Compound & Case & Functional & Remark & Result \\
\hline
free pair of neutral sodium and ruthenium atoms & lowest state found, impact parameter b = 0, vs. E$_{cm}$ & scalar-relativistic CCSD(T) & not checked against measurements & apsis of the collision at 1000 eV 0.4926 Å; apsis of the collision at 3000 eV 0.3242 Å \\
CF$_2$ adsorbate on the (110) face of chlorinated rutile TiO$_2$, 2.6 terminal Cl/nm² and 2.6 bridging Cl/nm² & intact molecule, surface coverage 0.87 nm^-2 & rev-vdW-DF2//r²SCAN+rVV10 & not checked against measurements; the gap nearly closes, so it's sensitive to the cell and method; depends on the slab's thickness; a bond of the surface opens & adsorption energy (negative if bound) -1.44 eV \\
gaseous ScCl3(SMe2)⁻ & doublet, anion of: trichloro(dimethyl sulfide)scandium & ωB97X-D3(BJ) & - & shortest distance from the central scandium atom to a ligand chlorine atom 2.417 Å; longest Sc(center)–Cl(ligand) distance 2.457 Å; Sc–S interatomic distance 2.672 Å; smallest angle between two Sc–Cl bonds at the same Sc atom 113 degrees; ∠(Cl–Sc–Cl)_max 124 degrees; smallest ∠(Cl–Sc–S) 82 degrees \\
amorphous mixed oxide of indium, gallium and zinc in the atomic proportions 4:1:1 & O atom (bonded to 2 In, 1 Ga and 1 Zn; 3.65 Å from the defect) at an O vacancy holding one H (charge -1; as H on metal; the missing O was bonded to 3 In and 1 Ga; nearest metals In at 2.2 Å, In at 2.2 Å, Ga at 2.6 Å, In at 2.9 Å and In at 3.0 Å) & r2SCAN & such values missed their lab check; a learned potential made the glass; metals trap two of the electrons, and in HSE06 such forms are almost never as stable as charge +1; includes a lasting rearrangement of the glass & ¹⁷O quadrupolar coupling constant C_Q 1.80 MHz; EFG tensor asymmetry 0.82 \\
α-cristobalite SiO$_2$(101) with a single-silanol density of 4.9 nm⁻² & band of the O-H stretch of weakly hydrogen-bonded OH bonded to Si (2 modes per cell) at the reacting site after the step O-H* + SiPh(OMe)3 → O-SiPh(OMe)2* + MeOH, 1.6 nm² supercell & rev-vdW-DF2 & such values missed their lab check in r2SCAN+rVV10; the product may have lower forms & intensity-weighted average harmonic wavenumber 3589 1/cm \\
Mo(OH)Cl$_4$* → MoOCl$_4$* + H* on Mo(111) & - & rev-vdW-DF2 & this method missed its lab check; only an estimate, as no saddle converged; a reactant or product has no intact minimum; further bonds break past the saddle & energy barrier for the surface reaction from the adsorbed initial state 1.29 eV \\
hydroxylated monoclinic HfO2(-111), with 2.3 terminal OH and 2.3 bridging OH per nm² & Mo atom (bonded to 6 C) of intact adsorbed Mo(CO)6, coverage 0.76 per nm² & r²SCAN on r²SCAN+rVV10 geometries & a bond of the surface opens & Mo Bader charge (ground state) 1.42 e; QTAIM charge of Mo in the presence of the core hole, including the hole's charge 1.11 e; change in adsorbate Bader electron population from the ground state to the core-hole state (overestimates electron transfer) 0.16 \\
Si & point defect Fe$_\text{Si}$, charge 0, spin 2, about Cs symmetry, nucleus: Si with 4 Si at 2.33 to 2.36 Å, 3.9 Å from the atom with the most spin, mean of 2 alike & HSE06 & the isotropic part lacks core polarization & weakest principal silicon-29 hyperfine coupling -3.01 MHz; ²⁹Si A-tensor principal component of second-largest magnitude -3.28 MHz; largest-magnitude principal component of A(²⁹Si) -6.02 MHz \\
gas-phase silylation Rh(hfac)(CO)2 + SiH4 → Rh(SiH3)(CO)2 + Hhfac & Hhfac: hexafluoroacetylacetone (enol), hfac: hexafluoroacetylacetonate & r²SCAN-D4//ωB97X-D3(BJ) & not checked against measurements; DFT didn't confirm the whole path; the saddle lies below the separated products; a lower saddle may exist; part of the path wasn't followed, so the barrier may be higher & enthalpy of activation at 298 K measured from the separated reactants along the singlet path 89.8 kJ/mol \\
Hf$_2$Si$_2$O$_5$N$_2$ in the amorphous state & reaction Si-O + HF → Si-F + H-O of one molecule with one Si-O bond, at one 1.64 Å bond picked for a low transition state and for a low product, with the attacked Si bonded to 3 O and 1 N, and the leaving O to 1 Si and 2 Hf at angles of 90° and 138° to the bond, before the molecule comes & r²SCAN+rVV10 & a learned potential made the glass & attacked-Si Bader charge 3.18 e; Bader charge q(O) of the leaving atom -1.52 e \\
ferroelectric Pca2_1 Hf$_{0.5}$Zr$_{0.5}$O$_2$(111) film sandwiched between Ru(0001) electrodes under short-circuit conditions & 6 cation planes thick, ordered alloy, hcp Ru strained to fit the film, abrupt single-domain model, polarization counted from cubic fluorite, with 1/4 O added for each outermost cation at its top interface, polarized away from the top interface, at the interface that the polarization points toward & r²SCAN+rVV10 & not checked against measurements & number of contacts per unit area between film Hf and electrode Ru atoms 13.3 per nm²; d$_{min}$(Hf_film–Ru_electrode) 2.98 Å; average Hf–Ru contact length (Hf in the film, Ru in the electrode) 3.29 Å \\
wurtzite ZnO with Cd on 25% of the cation sites & stress-free, one quasi-random Zn36Cd12O48 cell, uniform polarization reversal through the layered hexagonal structure & r2SCAN & the same calculation in r2SCAN+rVV10 missed its lab check; real films switch at far lower fields & intrinsic switching field from the maximum slope of the energy path, forward 16.6 MV/cm; ideal coercive field from the steepest point of the switching energy profile, backward 16.3 MV/cm \\